DFT results

Calculations on Mn₂CdMgTe₄ in R3m, #160 with MACE-MPA-0 (machine-learned potential) (remark: not the ground state) yield a lowest optical phonon at the zone centre (negative if imaginary) of 23.79 cm⁻¹.
Calculations on Hg8Te3Se5 in Cm with r²SCAN+rVV10 yield a lowest optical phonon at the zone centre (negative if imaginary) of 10.71 cm⁻¹.
With MACE-MPA-0 (machine-learned potential), we obtain for In₃ZnAu₂ in Pn3̄m, #224 a lowest optical phonon at the zone centre (negative if imaginary) of 34.66 cm⁻¹.
Calculations on CoCuSn6 in R-3 with HSE06 yield a lowest optical phonon at the zone centre (negative if imaginary) of 30.22 cm⁻¹.